Crystal & Symmetry & Method & Result \\
\hline
orthorhombic Ir$_2$GeSb & Pmc2$_1$ & DFT (r2SCAN) & unscreened Drude ħω_p 3.62 eV; smallest principal value of unscreened ħω_p 2.62 eV; energy of the lowest plasmon mode 21.59 eV; solar absorptance α$_s$ (opaque) 53 %; visible light transmission (VLT) through a 10 nm film 22 %; width of the energy range where the principal components of Re ε differ in sign 0.03 eV \\
trigonal ZnAg$_{10}$Mg$_6$ & P-31m & DFT (r2SCAN) & unscreened Drude ħω_p 7.05 eV; smallest principal value of unscreened ħω_p 6.93 eV; energy of the lowest plasmon mode 7.96 eV; plasmonic figure of merit −ε′/ε″ at 633 nm 1.7; solar absorptance α$_s$ (opaque) 15 %; visible light transmission (VLT) through a 10 nm film 32 % \\
monoclinic TiZr$_3$Mg & C2/m & DFT (r2SCAN) & unscreened Drude ħω_p 2.36 eV; smallest principal value of unscreened ħω_p 1.76 eV; energy of the lowest plasmon mode 15.19 eV; plasmonic figure of merit −ε′/ε″ at 633 nm 0.14; solar absorptance α$_s$ (opaque) 38 %; visible light transmission (VLT) through a 10 nm film 18 % \\
hexagonal CuNiBaSi & P-6m2 & DFT (r2SCAN) & unscreened Drude ħω_p 4.69 eV; smallest principal value of unscreened ħω_p 1.64 eV; energy of the lowest plasmon mode 11.09 eV; plasmonic figure of merit −ε′/ε″ at 633 nm 0.28; solar absorptance α$_s$ (opaque) 44 %; visible light transmission (VLT) through a 10 nm film 44 % \\
triclinic Al$_3$Ag$_5$ & P-1 & DFT (r2SCAN) & unscreened Drude ħω_p 6.93 eV; smallest principal value of unscreened ħω_p 6.31 eV; energy of the lowest plasmon mode 9.81 eV; plasmonic figure of merit −ε′/ε″ at 633 nm 0.75; solar absorptance α$_s$ (opaque) 25 %; visible light transmission (VLT) through a 10 nm film 19 % \\
RhCu6 & R-3m & DFT (r2SCAN) & unscreened Drude ħω_p 4.81 eV; smallest principal value of unscreened ħω_p 3.94 eV; plasmonic figure of merit −ε′/ε″ at 633 nm 0.68; solar absorptance α$_s$ (opaque) 31 %; visible light transmission (VLT) through a 10 nm film 24 %; width of the energy range where the principal components of Re ε differ in sign 0.00 eV \\
Ca2RhB & R3m & r2SCAN+rVV10 & unscreened Drude ħω_p 4.41 eV; smallest principal value of unscreened ħω_p 2.49 eV; energy of the lowest plasmon mode 8.80 eV; plasmonic figure of merit −ε′/ε″ at 633 nm 0.16; solar absorptance α$_s$ (opaque) 39 %; visible light transmission (VLT) through a 10 nm film 36 % \\
tetragonal Au$_4$MgY$_5$ & P4/mmm & DFT (r2SCAN) & unscreened Drude ħω_p 4.48 eV; smallest principal value of unscreened ħω_p 4.07 eV; energy of the lowest plasmon mode 10.91 eV; plasmonic figure of merit −ε′/ε″ at 633 nm 0.44; solar absorptance α$_s$ (opaque) 40 %; visible light transmission (VLT) through a 10 nm film 45 % \\
cubic GaLa$_3$Br$_3$ & Pm-3m & r2SCAN+rVV10 & unscreened Drude ħω_p 2.43 eV; energy of the lowest plasmon mode 11.01 eV; plasmonic figure of merit −ε′/ε″ at 633 nm 0.02; solar absorptance α$_s$ (opaque) 60 %; visible light transmission (VLT) through a 10 nm film 53 %; mean imaginary part of the interband dielectric function from 800 to 2500 nm 14 \\
monoclinic IrPdSe$_4$ & P2/m & r2SCAN+rVV10 & unscreened Drude ħω_p 3.48 eV; smallest principal value of unscreened ħω_p 2.51 eV; energy of the lowest plasmon mode 5.74 eV; plasmonic figure of merit −ε′/ε″ at 633 nm 0.04; solar absorptance α$_s$ (opaque) 44 %; visible light transmission (VLT) through a 10 nm film 24 % \\
Rh5IrPt4 & P4/mmm & DFT (r2SCAN) & unscreened Drude ħω_p 7.00 eV; smallest principal value of unscreened ħω_p 5.89 eV; plasmonic figure of merit −ε′/ε″ at 633 nm 1.1; solar absorptance α$_s$ (opaque) 18 %; visible light transmission (VLT) through a 10 nm film 12 %; width of the energy range where the principal components of Re ε differ in sign 0.00 eV \\
tetragonal Cu$_2$PdMg & P4/mmm & DFT (r2SCAN) & unscreened Drude ħω_p 6.22 eV; smallest principal value of unscreened ħω_p 4.97 eV; energy of the lowest plasmon mode 9.18 eV; plasmonic figure of merit −ε′/ε″ at 633 nm 1.1; solar absorptance α$_s$ (opaque) 30 %; visible light transmission (VLT) through a 10 nm film 33 % \\